Computed values

| Formula | Symmetry | Case | Theory | Remark | Result | measured |
|---|---|---|---|---|---|---|
| NaRuS2 | No. 164 | - | DFT-PBEsol | - | elastic stiffness constant C13 39.26 GPa; elastic stiffness constant C33 101.2 GPa; elastic stiffness constant C44 29.07 GPa; Poisson's ratio νH in the Hill approximation 0.315; longitudinal wave speed cL in a polycrystal 5.055 km s⁻¹; polycrystalline transverse sound velocity 2.627 km s⁻¹ | - |
| Li2RhGa | No. 216 | (001) biaxial strain, ε = +1.2% | DFT-HSE06 | - | N(E) within ~0.2 eV of EF 0.268 states/eV per atom; average electron speed at the Fermi level 9.540 10⁵ m/s; ΔE vs. the undeformed cell -0.096 meV atom⁻¹; half-trace of the in-plane stress tensor (compression negative) 0.601 GPa | - |
| TiSn3SSe7 | P3m1 | - | HISS | - | calculated band gap 1.10 eV | - |
| Pd2Co3Ni2 | No. 160 | -3% equibiaxial strain in (11-20), other strain components zero | DFT-PBEsol | - | magnetic moment 1.02 μB per atom | - |
| ScNi2Si3 | No. 139 | - | DFT-r2SCAN | - | average volume per atom 14.0 Å^3/atom | - |
| CsAgBr2I | No. 139 | - | MACE-MPA-0 (machine-learned potential) | without LO-TO splitting | ω_max(Γ) 182 cm⁻¹ | - |
| CuHgF5 | C2/m | - | SCAN+rVV10 | - | calculated band gap 0.00 eV | - |
| B7N5P2 | R3m | - | DFT-PBEsol | - | average volume per atom 7.3 Å^3/atom | - |
| K2TeBrCl5 | I4mm | -2.4% uniaxial strain along [100] | B3PW91 | - | calculated band gap 3.45 eV | - |
| ordered Ba0.5Sr1.5Cd2Bi2S | No. 38 | - | DFT-r2SCAN | - | average volume per atom 32.2 Å^3/atom | - |
| SrZnBiF | No. 129 | (001) biaxial strain, ε = +0.5% | N12 | - | average volume per atom 22.5 Å^3/atom | - |
| L10 FeNi | P4/mmm | at 2 GPa | DFT-PBEsol | - | a 2.457 Å; unit-cell edge length c 3.526 Å; theoretical density 8.934 g cm⁻³; nearest-neighbor distance averaged over all atoms 2.457 Å; shortest Fe nearest-neighbour distance 2.457 Å; maximum distance from Fe to its first-shell neighbors 2.475 Å | FeNi (tetrataenite, P4/mmm) at ambient pressure: a = 2.533, c = 3.582 Å (X-ray diffraction), density 8.28 g/cm³ |